Computed values

With SevenNet-l3i5 (machine-learned potential), we obtain for Co2SiGe2 (space group P-3m1) an elastic constant C44 of 31.72 GPa, a Poisson's ratio (Hill average) of 0.385, a longitudinal speed of sound in a polycrystal of 5.083 km/s, a transverse speed of sound in a polycrystal of 2.195 km/s and an elastic Debye temperature of 311.9 K.
Calculations on Hg₃Zn₄Se₇ (space group I-4m2) with PET-OMAD-S (machine-learned potential) yield an elastic constant C44 of 29.88 GPa, a Poisson's ratio (Hill average) of 0.335, a longitudinal speed of sound in a polycrystal of 3.543 km/s, a transverse speed of sound in a polycrystal of 1.764 km/s and an elastic Debye temperature of 201.7 K.
With r2SCAN meta-GGA, we obtain for Ru₂FePd₅ (space group I4/mmm) (remark: not the ground state; doubtful) an elastic constant C44 of 108.4 GPa, a Poisson's ratio (Hill average) of 0.278, a longitudinal speed of sound in a polycrystal of 4.832 km/s, a transverse speed of sound in a polycrystal of 2.681 km/s and an elastic Debye temperature of 365.7 K.
With PET-MAD-S 1.6 (machine-learned potential), we obtain for PtAuAgZn (space group P4mm) an elastic constant C44 of 45.13 GPa, a Poisson's ratio (Hill average) of 0.362, a longitudinal speed of sound in a polycrystal of 3.451 km/s, a transverse speed of sound in a polycrystal of 1.603 km/s and an elastic Debye temperature of 213.4 K.
With DFT (PBEsol), we obtain for Mg₂GeO₄ (space group I-42d) an elastic constant C44 of 58.92 GPa, a highest zone-centre vibration of the computed cell of 754.9 cm⁻¹ and a Poisson's ratio (Hill average) of 0.283.
With HSE06 hybrid DFT, we obtain for Sr₂GaO₄ (space group I4/mmm) an elastic constant C44 of 10.08 GPa, a Poisson's ratio (Hill average) of 0.382, a longitudinal speed of sound in a polycrystal of 5.377 km/s, a transverse speed of sound in a polycrystal of 2.347 km/s and an elastic Debye temperature of 330.3 K.
With PET-MAD-S 1.6 (machine-learned potential), we obtain for LiAlSiO₄ (space group I-4) an elastic constant C44 of 60.77 GPa, a Poisson's ratio (Hill average) of 0.226, a longitudinal speed of sound in a polycrystal of 6.891 km/s, a transverse speed of sound in a polycrystal of 4.101 km/s and an elastic Debye temperature of 599.0 K.
With MACE-MPA-0 (machine-learned potential), we obtain for Ti₂Au₂C (space group R-3m) an elastic constant C44 of 38.25 GPa, a Poisson's ratio (Hill average) of 0.348, a longitudinal speed of sound in a polycrystal of 3.973 km/s, a transverse speed of sound in a polycrystal of 1.919 km/s and an elastic Debye temperature of 260.4 K.
Calculations on LuInOSe₂ (space group P4/nmm) with MACE-MPA-0 (machine-learned potential) yield an elastic constant C44 of 21.24 GPa, a Poisson's ratio (Hill average) of 0.330, a longitudinal speed of sound in a polycrystal of 3.773 km/s, a transverse speed of sound in a polycrystal of 1.900 km/s and an elastic Debye temperature of 228.8 K.
Calculations on LiAg₂NbSe₄ (space group P-42m) with PET-OMat-S (machine-learned potential) yield an elastic constant C44 of 4.90 GPa and a Poisson's ratio (Hill average) of 0.258.
With PET-OMAD-S (machine-learned potential), we obtain for Mg₂Pt₄Pd₂B (space group I4/mmm) an elastic constant C44 of 51.43 GPa, a Poisson's ratio (Hill average) of 0.347, a longitudinal speed of sound in a polycrystal of 4.287 km/s, a transverse speed of sound in a polycrystal of 2.074 km/s and an elastic Debye temperature of 285.1 K.
With optPBE-vdW, we obtain for Sb₄Se₃ (space group R-3m) an elastic constant C44 of 21.74 GPa and a Poisson's ratio (Hill average) of 0.253.